First-principles data

Within vdW-DF-C09, an ultrathin sheet of Bi2Te3 in R-3m, No. 166 (1-layer) is found to have an ionization energy of 5.43 eV. Experiment gives Bi2Te3 (R-3m) an ionisation energy of 5.3 eV (photoemission threshold).
GeSn5N8 in Pm, No. 6 was studied in rev-vdW-DF2, where its calculated band gap equals 0.29 eV.
Fe on the vanadium site (site 2 of 2) in VTaP2 in C2, No. 5 (16.7% Fe doping) was studied in DFT (PBE) (remark: doubtful: the moment doesn't fit the electron count, so bands are partly filled on this k-mesh), where its net spin moment of the cell equals 2.605 μB and its largest spin moment on one atom equals 1.968 μB.
Within PET-OMat-S (machine-learned potential), Al substituting for Si (site 3 of 4) in SiGe in P1 (1 in 16) is found to have a substitution energy of 0.55 eV.
Within DFT (PBE), a (100)-cut slab of Ga2InP2As (≈8-Å-thick layer with the outermost As substituted by N, indices in the ordered crystal's lattice basis) is found to have an ionization energy of 5.18 eV.
Pb on the Sb site in MnCuSb in I-4m2, No. 119 (substitution level 1/8) was studied in r2SCAN meta-GGA, where its density of states within about 0.4 eV of the Fermi level equals 0.221 states/eV per atom, its net spin moment of the cell equals 0.084 μB and its largest spin moment on one atom equals 4.105 μB.
The (100) surface of beta-AlGaO3 (17.7 Å thin film) was studied in HSE06@PBE, where its electron affinity equals 3.43 eV.
Within DFT (PBEsol), the (010) surface of MnW in Cmmm, No. 65 (10.7 Å thin film) is found to have a work function of 4.85 eV.
Ca4Te3Se in Pm-3m was studied in PBEsol+D3(BJ), where its volume equals 28.7 Å³/atom.
Within DFT (PBE), a neutral missing O atom (6-fold site) in 6H-Ru2Ba3LiO9 (30-atom cell, μ_i = μ_i(pure element)) (remark: not the ground state) is found to have a formation energy of 2.23 eV.
Within r2SCAN meta-GGA, the (010) surface of NbZr2CN2 in Imm2, No. 44 (9.1 Å thin film) is found to have a density of states within about 0.2 eV of the Fermi level of 0.338 states/eV per atom.
Within PBE+D3, the (100) surface of Zn2Mg3O5 in C2/m, No. 12 (17.5 Å thin film) (remark: doubtful: it includes the strain energy of another functional's geometry) is found to have a surface energy of 2.93 J/m2.
Zn2MgSiO5 in P4/nmm, No. 129 was studied in SevenNet-l3i5 (machine-learned potential), where its shear modulus (Hill average) equals 52.96 GPa, its Young's modulus (Hill average) equals 142.2 GPa, its elastic constant C11 equals 246.3 GPa, its elastic constant C12 equals 85.74 GPa, its elastic constant C13 equals 125.6 GPa and its elastic constant C33 equals 192.7 GPa.
The (11-20) surface of Al2GaP3 in P3m1, No. 156 (7.7 Å thin film) was studied in HSE06@PBE, where its calculated band gap equals 2.04 eV.
Pb2Si2GeC3 in Fmm2 was studied in DFT (PBE), where its density of states within about 0.4 eV of the Fermi level equals 0.294 states/eV per atom.
A neutral missing Hf atom (site 2 of 2) in TiZrHf2N4 in P2/m, No. 10 (32 atoms per supercell) was studied in r2SCAN meta-GGA, where its density of states within about 0.4 eV of the Fermi level equals 0.319 states/eV per atom.
Within HSE06@PBE, monoclinic GaTe is found to have a calculated band gap of 1.58 eV. Experimentally, it has a band gap of 1.69 eV (298 K).
Ga on the Zn site in Zn3V in Pm-3m, No. 221 (substitution level 1/24) was studied in PET-OMAD-S (machine-learned potential), where its substitution energy equals -0.57 eV.
A (101)-cut slab of TlNi2S2 (thickness of about 7 Å, with substitution of the outermost S by Se) was studied in DFT (PBE), where its work function equals 4.35 eV.
zinc-blende CdSe was studied in HSE06@PBE, where its calculated widest gap near the Fermi level equals 1.370 eV and its calculated gap between filled and empty levels equals 1.370 eV. In the lab, it shows a band gap of 1.7 eV (zincblende, 300 K).
The (110) surface of zinc-blende ZnTe (8.7 Å thin film) was studied in SevenNet-l3i5 (machine-learned potential), where its surface energy equals 0.22 J/m2. As measured, it has a surface energy of 0.56 J/m² ((110) face, fracture energy, fracture experiments).
CuAgSrSi in R3m, No. 160 was studied in DFT-LDA, where its density of states within about 0.2 eV of the Fermi level equals 0.337 states/eV per atom and its mean Fermi velocity equals 7.160 10⁵ m/s.
Within SevenNet-l3i5+D3(BJ) (machine-learned potential), the (001) surface of BeO in P42/mnm, No. 136 (12.1 Å thin film) is found to have a surface energy of 2.11 J/m2.
Within DFT (PBE), the (100) surface of Pd3Ag in I4/mmm (7.8 Å film) is found to have a work function of 4.83 eV.